Formula; System; Method; Remark; Result
amorphous Ga2O3; "Ga atom (bonded to 4 O; 3.28 Å from the defect) at interstitial H (charge +1; as a hydroxyl; nearest metals Ga at 2.4 Å, Ga at 2.5 Å, Ga at 2.7 Å, Ga at 3.1 Å and Ga at 3.3 Å)"; LAK on r2SCAN geometries; "such values missed their lab check; a learned potential made the glass; includes a lasting rearrangement of the glass"; ⁷¹Ga quadrupolar coupling constant C_Q -16.2 MHz
amorphous InGaZnO4 (cooled at 270 K/ps); "Ga atom (bonded to 4 O; 3.78 Å from the defect) at an O vacancy (charge 0; the missing O was bonded to 1 In, 1 Ga and 2 Zn; nearest metals Ga at 1.5 Å, In at 1.9 Å, Zn at 2.2 Å, Zn at 2.5 Å and In at 3.5 Å)"; DFT (r2SCAN); "such values missed their lab check; a learned potential made the glass; the sign means little, as η is near 1"; "⁷¹Ga quadrupolar coupling constant C_Q -15.4 MHz; asymmetry ηQ of the quadrupole coupling tensor 0.90"
amorphous In-Ga oxide (In:Ga = 1:5); Ga atom (bonded to 4 O at 1.82 to 1.87 Å) (the lower in coupling of 2 such), defect-free, quenched sample 1; r2SCAN with semicore states; "such values missed their lab check; a learned potential made the glass"; ⁷¹Ga quadrupolar coupling constant C_Q -15.1 MHz
a-InGaZnO (In:Ga:Zn = 2:2:1); "Ga atom (bonded to 4 O; 2.69 Å from the defect) at interstitial H (charge +1; as a hydroxyl; nearest metals Ga at 2.4 Å, In at 2.5 Å, Ga at 2.7 Å, Ga at 2.8 Å and In at 3.2 Å)"; HSE06 on r2SCAN geometries; "such values missed their lab check; a learned potential made the glass"; ⁷¹Ga quadrupolar coupling constant C_Q 12.3 MHz
amorphous Ga-Zn oxide (Ga:Zn = 1:1); "Ga atom (neighbours O at 1.78, 1.84 and 1.85 Å; H at 1.67 Å; nearest metal Ga at 2.76 Å; 1.67 Å from the defect) at an O vacancy holding one H (charge +1; as H on metal; the missing O was bonded to 3 Ga; nearest metals Ga at 1.7 Å, Ga at 2.0 Å, Ga at 2.7 Å, Zn at 3.2 Å and Zn at 3.2 Å)"; DFT (r2SCAN); "such values missed their lab check; a learned potential made the glass"; "⁷¹Ga quadrupolar coupling constant C_Q 19.8 MHz; asymmetry ηQ of the quadrupole coupling tensor 0.88"
a-InGaZnO (In:Ga:Zn = 1:3:2); "Ga atom (bonded to 4 O; 3.29 Å from the defect) at an O vacancy holding one H (charge -1; as H on metal; the missing O was bonded to 2 In and 1 Ga; nearest metals Ga at 1.8 Å, In at 1.8 Å, In at 2.0 Å, Ga at 3.2 Å and Ga at 3.2 Å)"; LAK on r2SCAN geometries; "such values missed their lab check; a learned potential made the glass; it may ionize in a larger cell; metals trap two of the electrons, and in HSE06 such forms are almost never as stable as charge +1"; ⁷¹Ga quadrupolar coupling constant C_Q 22.4 MHz
a-InGaZnO (In:Ga:Zn = 1:4:1); "Ga atom (bonded to 4 O; 3.23 Å from the defect) at interstitial H (charge -1; as H on metal; nearest metals Ga at 1.6 Å, Ga at 2.9 Å, Ga at 3.1 Å, In at 3.2 Å and In at 3.2 Å)"; LAK on r2SCAN geometries; "such values missed their lab check; a learned potential made the glass; usually not the lowest form at this charge; includes a lasting rearrangement of the glass; the sign means little, as η is near 1"; ⁷¹Ga quadrupolar coupling constant C_Q -12.0 MHz
a-InGaZnO (In:Ga:Zn = 2:3:1); "Ga atom (bonded to 4 O; 3.35 Å from the defect) at interstitial H (charge +1; as a hydroxyl; nearest metals Ga at 2.6 Å, Zn at 2.6 Å, Ga at 2.6 Å, Ga at 2.9 Å and Ga at 3.3 Å)"; DFT (r2SCAN); "such values missed their lab check; a learned potential made the glass"; "⁷¹Ga quadrupolar coupling constant C_Q -12.3 MHz; asymmetry ηQ of the quadrupole coupling tensor 0.36"
a-InGaZnO (In:Ga:Zn = 2:1:3); "Ga atom (bonded to 5 O; 3.79 Å from the defect) at an O vacancy holding two H (charge 0; as two H on metals; the missing O was bonded to 1 In, 1 Ga and 2 Zn; nearest metals Ga at 1.9 Å, Zn at 2.1 Å, Zn at 2.1 Å, In at 2.4 Å and Zn at 3.3 Å)"; DFT (r2SCAN); "such values missed their lab check; a learned potential made the glass"; "⁷¹Ga quadrupolar coupling constant C_Q 5.7 MHz; asymmetry ηQ of the quadrupole coupling tensor 0.34"
amorphous In-Ga-Zn oxide (In:Ga:Zn = 1:2:1); "Ga atom (bonded to 4 O; 3.16 Å from the defect) at an O vacancy (charge +2; the missing O was bonded to 2 In and 1 Ga; nearest metals In at 2.4 Å, Ga at 2.6 Å, Ga at 2.8 Å, In at 3.0 Å and Ga at 3.2 Å)"; LAK on r2SCAN geometries; "such values missed their lab check; a learned potential made the glass"; ⁷¹Ga quadrupolar coupling constant C_Q -9.4 MHz
a-InGaZnO (In:Ga:Zn = 2:1:2); "Ga atom (with a share of the trapped electrons; neighbours O at 1.88, 1.97, 2.16 and 2.35 Å; nearest metal Zn at 2.65 Å; 1.62 Å from the defect) at an O vacancy (charge 0; the missing O was bonded to 1 In, 1 Ga and 1 Zn; nearest metals Ga at 1.6 Å, Zn at 1.6 Å, In at 2.0 Å, In at 3.5 Å and Ga at 3.6 Å)"; DFT (r2SCAN); "such values missed their lab check; a learned potential made the glass; the sign means little, as η is near 1"; "⁷¹Ga quadrupolar coupling constant C_Q 22.1 MHz; asymmetry ηQ of the quadrupole coupling tensor 0.96"